Calculations on a F_O center in sapphire (alumina) (charge 0, spin 1/2, about C2 symmetry, nucleus: Al with 6 O at 1.82 to 1.99 Å, 2.76 Å from the atom with the most spin, mean of 2 alike) with DD-PBE0 on HSE06 geometries (remark: this charge is never the stable one; the isotropic part lacks core polarization) yield an isotropic ²⁷Al hyperfine coupling a of 33.6 MHz and an axial ²⁷Al hyperfine coupling b (A∥ = a + 2b) of 1.43 MHz. Calculations on C on N's site next to a vacancy of N in wurtzite AlN (P63mc) (charge +1, spin 1/2, about Cs symmetry, nucleus: Al with 4 N at 1.89 Å, 3.13 Å from the atom with the most spin) with HSE06 (remark: the isotropic part lacks core polarization) yield an isotropic ²⁷Al hyperfine coupling a of 8.49 MHz and an axial ²⁷Al hyperfine coupling b (A∥ = a + 2b) of 0.36 MHz.